HSE gives a (11-20) slab of C2Hf4SeSn (P-6m2, no. 187) (6.7 Å thick film) a theoretical band gap E_g of 0.00 eV. DD-r2SCANH predicts that Bi2LiNa5O8 (Cmmm, no. 65) has a theoretical band gap E_g of 2.95 eV. GGA-PBEsol gives Ge3Ni2Ta (P4/mmm, no. 123) a theoretical band gap E_g of 0.00 eV. HSE predicts that Br5SbSr4 (C2/m, no. 12) has a theoretical band gap E_g of 2.22 eV. HSE predicts that the (010) surface of Hg3SSe2 (Cc) (6.4 Å film) has a theoretical band gap E_g of 1.42 eV. HSE predicts that a (110) slab of AsCoO4 (Imma, no. 74) (6.0 Å thick film) has a theoretical band gap E_g of 3.60 eV. optB88-vdW gives a (110) film of CsH2N (about 10 Å thick (on the ordered crystal's own axes), with Li for the outermost H) a theoretical band gap E_g of 0.42 eV. HSE12 predicts that a two-dimensional structure of CdI2-type CaI2 (1 ML) has a theoretical band gap E_g of 5.42 eV. In experiments on bulk CaI2 (P-3m1), the band gap is 6.0 eV.